RPBE predicts that interstitial N solute at the Σ5 symmetric tilt grain boundary with boundary plane (210) and tilt axis [001] in L1_2-structured Al$_{3}$Sc (0.89 solute atoms/nm²) (remark: not checked against measurements) has a segregation energy at the most favourable site relative to the corresponding bulk Al$_{3}$Sc site, negative if bound of -0.70 eV.